Computed values

| compound | symmetry | case | theory | remark | formation energy sensitivity to equibiaxial tensile strain in the (001) plane for the defect with charge 0, ∂E_form/∂ε [meV/%] | strain sensitivity of the defect formation energy under [100] uniaxial tensile stress, signed minimum over orientations (q = 0) [meV/%] | dE_f/dε for uniaxial stress ∥ [100] (ε > 0 in tension, q = 0, max. over orientations) [meV/%] |
|---|---|---|---|---|---|---|---|
| beta-silicon nitride | P6_3/m | substitutional O on the N site complexed with an O interstitial defect, in its lowest form at each charge | DFT-HSE06 | the supercell may bias an open shell's anisotropy; not checked against measurements | -145 | -58 | -30 |